DFT results

[r²SCAN] ScInGa2O6 (R3): compression modulus = 190 GPa
[PBE+D3(BJ)] Al4Sb3Bi (Pmm2): compression modulus = 52 GPa